Simulation summary

formula; space group; case; theory; result
Mo2Ti3; R-3m; (0001) slab, film 18.3 angstroms in thickness; r²SCAN; density of states within about 0.2 eV of the Fermi level 1.143 states/eV per atom
NiFeSe4; C2/m; isolated sheet, 1-layer; r²SCAN; "density of states within about 0.2 eV of the Fermi level 0.343 states/eV per atom; spin polarisation near the Fermi level -59.04 %; largest spin moment on one atom 1.981 μB"